First-principles data

compound, system, functional, remark, activation barrier with respect to the separately adsorbed reactants [eV]
MoF6* + Al* → MoF5* + AlF* on Mo(321) (5.4 Al/nm² precoverage), 1.11 nm² cell, RPBE//rev-vdW-DF2, a lower minimum lies just before the saddle; further bonds break past the saddle, 0.22
elementary step cyclo[C(CH2CH3)(O)CHCHCHCH]* + O* -> cyclo[C(CH2CH3)(O)CHCCHCH]* + OH* on the Ir(100) surface, -, r²SCAN+rVV10//rev-vdW-DF2, "the same calculation in rev-vdW-DF2 missed its lab check; the barrier may be too low, as DFT didn't follow the whole path", 1.38
reaction Rh(CH2CHCHCH2)(Cp)* + H* → Rh(CH2CHCHCH2)* + CpH* on Rh(211) precovered with 11.2 H per nm², 1.78 nm² cell, RPBE//rev-vdW-DF2, "the barrier may be too low, as DFT didn't follow the whole path; DFT didn't follow the whole path", 0.61
reaction Ru(Me-amd)2(CO)2* + H* → Ru(Me-amd)(CO)2* + HMe-amd* on Ru(0001), "HMe-amd: N,N'-dimethylacetamidine, Me-amd: N,N'-dimethylacetamidinate", rev-vdW-DF2, "this method missed its lab check; the saddle is only one stage's, and another may be higher; the barrier may be far too high, as the path may not begin at the reactant's lowest pose; DFT didn't follow the whole path", 1.87
reaction Al(CH3CH(CH2)CH3)3Cl* + Cu* → Al(CH3CH(CH2)CH3)2Cl* + Cu(CH3CH(CH2)CH3)* on Al/Cu-terminated η2-CuAl(001) (axes b < c < a), -, RPBE//rev-vdW-DF2, "only an estimate, as no saddle converged", 0.41
the reaction ZrHF3* + H* → ZrF3* + H2* on Al-terminated D023-ZrAl3(110), -, r²SCAN+rVV10//rev-vdW-DF2, the same calculation in rev-vdW-DF2 missed its lab check; the saddle is mainly another motion than the bond's breaking, 1.47